DFT results

r2SCAN+rVV10 run on MgF2 surface with (110) orientation, ligand transfer F* + AlCl2(CH3) → Cl* + AlFCl(CH3), which hands Cl to a top Mg atom (originally bonded to 5 F), 1.58 nm² cell (remark: the ligand ends on another atom) finished: Cl-Mg distance in the product between the atoms that were meant to bond = 3.78 Å